DFT results

## MgO, (110) face, film 9.0 angstroms in thickness
DFT (r2SCAN) results
remark: doubtful: it includes the strain energy of another functional's geometry
surface energy per unit area: 2.46 J/m²
observed: MgO (Fm-3m): surface energy = 1.2 J/m² (single crystal, solid-vapour)

## DyFe2Ge2 [#139]
DFT (PBE) results
D(E) averaged from about 0.2 eV below to about 0.2 eV above E_F: 1.762 states/eV per atom
near-E_F spin polarization: -74.18 %
largest atomic spin magnetic moment: 4.583 Bohr magnetons

## CrB-type YGe, (001) face, film 11.9 angstroms in thickness
DFT (PBEsol) results
workfunction: 3.29 eV

## CaAlAs [#156]
DFT (LDA) results
remark: doubtful: it includes the strain energy of another functional's geometry
formation energy from the elements: -0.70 eV/atom

## Mo4S3Te5, As substituting for Te (site 2 of 5) in a sheet, 10% As
DFT (r2SCAN) results
D(E) averaged from about 0.4 eV below to about 0.4 eV above E_F: 0.339 states/eV per atom

## Al4GeO8 [#12], (001) face, film 7.6 angstroms in thickness
DFT (PBE) results
mean nearest-neighbour (NN) spacing: 1.797 Å
separation of the film's two opposite outermost atomic planes: 6.788 Å
minimum nearest-neighbour distance: 1.730 Å

## CuAl5 [P-3m1], neutral Al vacancy (site 2 of 5), 48-atom cell
DFT (r2SCAN) results
D(E) averaged from about 0.4 eV below to about 0.4 eV above E_F: 0.345 states/eV per atom

## PdSn [#62], (100) face, film 12.3 angstroms in thickness
rev-vdW-DF2 results
surface energy per unit area: 1.27 J/m²

## GaAl3O6 [#146], Si-for-Ga substitution, substituted fraction x = 1/4
RPBE results
remark: doubtful: it includes the strain energy of another functional's geometry
substitution energy: 1.61 eV

## HfTiMo2Si4 [C2/m]
DFT (PBEsol) results
formation energy from the elements: -0.45 eV/atom

## Zr2VCoH6 [#38]
DFT (PBE) results
formation energy from the elements: -0.33 eV/atom

## Pb2ZrTiO6 [#38], (010) face, film 16.0 angstroms in thickness
DFT (r2SCAN) results
calculated smallest valence-to-conduction band gap at the same k-point: 2.905 eV